Relaxed structures from a DFT study of Pt(MeCp)Me3 adsorbed on amorphous Al2O3 with 7.2 F per nm²

They can include metastable forms and reference structures, such as a clean host or a free molecule. Learned potentials proposed many of the starting structures, and made any amorphous part.

A slab (Al36C9F8H22O53Pt), relaxed in r2SCAN+rVV10 with the first 52 atoms held:
129
Lattice="10.3634 0 0 -0.0736 10.699 0 0 0 32" pbc="T T F"
H 0.559 4.656 5
H 9.607 0.713 5.199
H 5.632 10.403 5.731
O 0.467 5.129 5.829
O 9.748 10.666 5.761
H 9.216 6.821 6.071
O 5.081 10.394 6.52
H 5.85 3.325 6.611
H 1.074 0.032 6.696
O 8.667 6.339 6.703
O 9.895 2.857 6.856
O 7.309 9.059 6.923
O 7.394 1.112 7.008
O 5.21 2.731 7.013
O 2.407 3.369 7.13
Al 9.449 4.684 7.081
Al 1.776 5.05 7.104
O 2.843 6.349 7.106
Al 8.641 10.293 7.097
O 1.708 0.529 7.281
Al 1.059 2.227 7.485
Al 5.694 1.061 7.626
O 7.882 4.029 7.639
O 9.609 8.793 7.656
Al 8.473 2.212 7.85
Al 5.698 9.097 7.78
Al 8.071 7.673 7.858
O 3.776 9.044 8.201
Al 3.864 3.176 8.336
O 0.419 4.942 8.326
O 9.387 0.712 8.424
Al 3.141 7.388 8.432
O 4.031 1.361 8.509
O 6.329 7.542 8.528
Al 2.936 10.63 8.5
O 5.972 10.427 8.972
Al 6.879 4.149 9.114
O 0.801 2.328 9.245
O 5.134 4.168 9.174
Al 10.305 8.272 9.16
O 1.593 7.613 9.329
O 9.011 7.104 9.36
O 7.605 2.534 9.503
O 2.728 4.054 9.619
Al 0.226 0.58 9.739
O 4.096 6.629 9.674
Al 0.954 4.024 9.782
O 1.936 10.629 9.955
O 7.274 5.504 10.122
Al 5.875 6.843 10.183
O 9.971 9.604 10.252
Al 4.009 4.947 10.604
Al 8.877 5.942 10.708
Al 5.889 10.096 10.682
O 10.068 4.601 10.89
Al 8.13 1.846 11.045
Al 1.993 7.235 11.042
O 9.807 1.265 11.23
O 6.342 8.383 11.206
O 7.003 0.573 11.47
O 2.485 5.62 11.533
O 5.213 5.718 11.642
O 0.313 7.435 11.654
Al 2.599 10.43 11.684
O 4.456 10.554 11.66
Al 10.083 9.136 11.902
O 2.774 8.526 11.984
O 8.044 3.24 12.116
O 2.291 1.429 12.325
O 5.205 2.501 12.316
O 8.619 5.908 12.525
O 0.904 10.18 12.591
Al 9.541 4.286 12.717
Al 0.442 1.197 12.753
Al 5.741 0.698 12.936
F 0.403 2.997 12.948
Al 7.063 8.488 12.947
O 8.845 8.521 12.945
Al 3.603 2.324 13.061
Al 6.632 3.174 13.201
Al 2.26 5.215 13.27
Al 9.96 6.954 13.344
Al 5.152 5.97 13.377
O 0.552 5.43 13.478
O 3.174 3.849 13.636
Al 2.763 8.128 13.723
O 6.601 9.998 13.672
O 6.499 7.063 13.799
O 3.472 6.509 13.851
O 6.166 4.653 13.997
F 4.258 1.018 14.06
O 9.512 1.154 14.058
O 6.809 1.686 14.089
F 1.063 7.872 14.154
O 8.722 4.087 14.403
Al 7.653 5.637 14.401
Al 7.902 0.394 14.659
F 3.433 9.26 14.698
F 9.018 6.749 14.861
Al 9.42 2.625 15.14
F 8.167 9.914 15.795
F 0.513 2.958 15.859
H 3.326 4.189 16.086
F 8.294 1.83 16.158
H 6.993 7.833 16.562
C 7.283 5.598 16.67
C 6.555 6.85 16.686
H 8.35 5.504 16.839
C 5.183 6.558 16.821
H 4.382 7.282 16.789
C 6.306 4.554 16.938
H 6.525 3.497 17.001
C 5.023 5.13 16.971
C 3.727 4.405 17.081
H 3.849 3.451 17.593
H 2.984 4.995 17.618
Pt 6.28 5.943 18.816
H 6.536 8.433 19.566
H 8.197 4.427 19.683
H 8.109 7.601 19.653
C 7.045 7.522 19.883
H 4.162 5.061 20.009
C 7.249 4.714 20.142
H 4.192 6.85 20.065
C 4.778 5.941 20.2
H 6.646 3.823 20.318
H 6.917 7.391 20.956
H 7.444 5.213 21.09
H 5.164 5.901 21.216
